First-principles data

Compound & Symmetry & Theory & Remark & Result \\
\hline
Ti$_{7}$CdB$_{12}$Sb(0001) surface & P3m1 & r2SCAN & - & surface energy 0.29 J/m2 \\
ZnBe4O5 & Cmc21 & HSEsol & - & energy of formation -2.63 eV/atom \\
Ra2ZnTeO6 & Fm-3m & HSE06 & - & volume 14.1 Å³/atom \\
YAl$_{7}$N$_{8}$ & Pmc2$_{1}$ & r2SCAN & - & shear modulus 98 GPa; Young's modulus 252 GPa \\
Ba3V2O8 & R-3m & r2SCAN & without LO-TO splitting & top optical phonon 871 cm-1 \\
Ag$_{2}$Al$_{2}$Se$_{3}$S & C2 & r2SCANh & - & volume 23.6 Å³/atom \\
FeV3N4 & P63/mmc & r2SCAN & the magnetic order is undecided & largest atomic moment 2.59 μB; magnetisation 0.46 T; size of the spin polarisation at Fermi level 25 %; lead of parallel spins over the best other order 2 meV per magnetic atom \\
LaZnSbO & P4/nmm & HSE06 & - & net moment 0.00 μB/atom \\
KCu2Sb & P-3m1 & vdW-DF3-opt2 & - & density 4.57 g/cm³; energy above competing phases 134 meV/atom; states at Fermi level 0.35 per eV per atom \\
Cs$_{3}$Ta$_{2}$As$_{4}$O$_{12}$Cl & P$\bar{1}$ & r2SCAN & - & volume 20.0 Å³/atom \\
Ba$_{2}$Pt$_{4}$CuSb$_{3}$ & C2 & r2SCAN & - & volume 23.2 Å³/atom \\
Hf$_{10}$C$_{6}$As$_{5}$(0001) surface & P6$_{3}$/mmc & r2SCAN & - & work function 5.15 eV \\
Co4Pt5 & I4/mmm & r2SCAN & - & largest atomic moment 2.19 μB; magnetisation 0.96 T; size of the spin polarisation at Fermi level 47 %; lead of parallel spins over the best other order 96 meV per magnetic atom \\
PbCe2ThGe4O16 & C222 & r2SCAN & - & bulk modulus 158 GPa \\
K$_{2}$Ba$_{5}$Nb$_{8}$O$_{26}$ & C2/m & r2SCAN & - & volume 15.8 Å³/atom \\
ScTiSb & P63/mmc & r2SCAN+rVV10 & - & shear modulus 17 GPa; Young's modulus 48 GPa \\